formula & system & method & remark & result \\
\hline
Σ73 (981)[-111] symmetric tilt grain boundary in fcc Al & - & LAK + Landauer transport & the same calculation in r2SCAN missed its lab check; a lower structure may exist; may depend on the cell's size & Sharvin-corrected specific resistance 0.231 fΩ m²; R̄ 23.7 %; Landauer conductance per unit area 1.022 ×10¹⁵ S/m² \\
Cu/Cu via interface, fcc (111) on both sides, with 7.5 Cl atoms/nm² at the interface & lower layer first, close-packed directions parallel, aligned electrodes & LAK + Landauer transport & the same calculation in r2SCAN missed its lab check on sharp joins of pure metals; an idealized interface & Sharvin-corrected specific resistance 4.34 fΩ m²; R̄ 82.9 %; Landauer conductance per unit area 0.1910 ×10¹⁵ S/m² \\
Σ61 (954)[-111] symmetric tilt grain boundary in fcc Ir & - & r2SCAN + Landauer transport & this method missed its lab check; may not be converged & Sharvin-corrected specific resistance 0.595 fΩ m²; R̄ 54.3 %; Landauer conductance per unit area 0.9125 ×10¹⁵ S/m² \\
the asymmetric 41.0° grain boundary (1 -11 7)/(3 -3 1) (Σ57) in CsCl-type RuAl & - & PBEsol + Landauer transport & the same calculation in r2SCAN missed its lab check on pure metals' clean boundaries; a form of nearly equal energy has another resistance & Sharvin-corrected specific resistance 1.28 fΩ m²; ⟨R⟩ for electrons impinging from the (1 -11 7) grain 63.4 %; ⟨R⟩ for electrons impinging from the (3 -3 1) grain 64.0 %; Landauer conductance per unit area 0.4962 ×10¹⁵ S/m² \\
Σ3 (441)//(225) asymmetric tilt boundary about [1-10] in body-centered cubic tungsten & - & r2SCAN + Landauer transport & this method missed its lab check; may not be converged & Sharvin-corrected specific resistance 1.55 fΩ m²; ⟨R⟩ for electrons impinging from the (441) grain 55.4 %; ⟨R⟩ for electrons impinging from the (225) grain 57.1 %; Landauer conductance per unit area 0.3633 ×10¹⁵ S/m² \\
Rh/Rh via interface, fcc (111) on both sides, with 12.4 B atoms/nm² at the interface & from the lower lead upward, close-packed rows aligned, the leads mutually twinned & LAK + Landauer transport & the same calculation in r2SCAN missed its lab check on sharp joins of pure metals; an idealized interface & Sharvin-corrected specific resistance 0.787 fΩ m²; R̄ 63.6 %; Landauer conductance per unit area 0.8075 ×10¹⁵ S/m² \\
Σ25 (430)[001] symmetric tilt grain boundary in CsCl-type NiAl & - & PBEsol + Landauer transport & the same calculation in r2SCAN missed its lab check on pure metals' clean boundaries; may depend on the cell's size & Sharvin-corrected specific resistance 0.441 fΩ m²; R̄ 31.3 %; Landauer conductance per unit area 0.7090 ×10¹⁵ S/m² \\
Sc-rich antiphase boundary on (1 0 0) with displacement vector 1/2[1 -1 0] in L12 Al3Sc & - & PBEsol + Landauer transport & the same calculation in r2SCAN missed its lab check on pure metals' clean boundaries & Sharvin-corrected specific resistance 2.68 fΩ m²; R̄ 61.0 %; Landauer conductance per unit area 0.2272 ×10¹⁵ S/m² \\
O at 15.8 atoms per nm² sandwiched between hcp Ru(0001) leads & bottom-up layer sequence, 0° between close-packed rows & r2SCAN + Landauer transport & this method missed its lab check on sharp joins of pure metals; an idealized interface & Sharvin-corrected specific resistance 0.733 fΩ m²; R̄ 55.4 %; Landauer conductance per unit area 0.7565 ×10¹⁵ S/m² \\
asymmetric 41.0° grain boundary (1 -11 7)/(3 -3 1) (Σ57) in bcc Mo & - & PBEsol + Landauer transport & the same calculation in r2SCAN missed its lab check; a form of nearly equal energy has another resistance & Sharvin-corrected specific resistance 0.957 fΩ m²; ⟨R⟩ for electrons impinging from the (1 -11 7) grain 54.3 %; ⟨R⟩ for electrons impinging from the (3 -3 1) grain 53.9 %; Landauer conductance per unit area 0.5650 ×10¹⁵ S/m² \\